r2SCAN+rVV10 predicts that Hf2CCd (No. 160) (remark: doubtful: it includes the strain energy of another functional's geometry) has a formation energy of -0.66 eV per atom.

MACE-MPA-0 (machine-learned potential) gives the zirconium tantalum tungsten silicide ZrTaW2Si2 (No. 42) a formation energy of -0.43 eV per atom.

r2SCAN+rVV10 gives intermetallic Au2Ag3 (No. 166) a formation energy of -0.05 eV per atom.

r²SCAN predicts that Al7As3Sb4 (No. 160) has a formation energy of -0.38 eV per atom.

optB86b-vdW predicts that ordered Hf0.5Ti0.5S0.25Se1.75 (No. 156) has a formation energy of -1.29 eV per atom.

PET-OMat-S (machine-learned potential) predicts that Li2HgSiS2Se2 (C2) has a formation energy of -0.79 eV per atom.

PBEsol predicts that intermetallic Nb3CoAl3Ga2 (No. 189) has a formation energy of -0.37 eV per atom.

rMS-RPBEl gives AlB3SbAs3 (No. 6) a formation energy of 0.06 eV per atom.

r²SCAN gives TlAlPAs (No. 9) a formation energy of -0.29 eV per atom.

PBEsol gives MoSi2C3 (No. 119) a formation energy of 0.22 eV per atom.

HSE06 predicts that Pb3ZnSTe2Se (Pm) has a formation energy of -0.48 eV per atom.

PBEsol predicts that intermetallic Y3ZnIn2Al3 (No. 189) has a formation energy of -0.48 eV per atom.

r2SCAN+rVV10 gives Cu2ZnGeSeS3 (Cm) a formation energy of -0.56 eV per atom.

AM05 gives LuScIn (P4/nmm) (remark: doubtful: it includes the strain energy of another functional's geometry) a formation energy of -0.29 eV per atom.

PBEsol+D3(BJ) gives ordered Ga0.4Al0.6N (No. 44) (remark: doubtful: it includes the strain energy of another functional's geometry) a formation energy of -1.12 eV per atom.

LDA gives ordered Hf0.5Zr2Ti0.5Sn (No. 12) (remark: doubtful: it includes the strain energy of another functional's geometry) a formation energy of -0.34 eV per atom.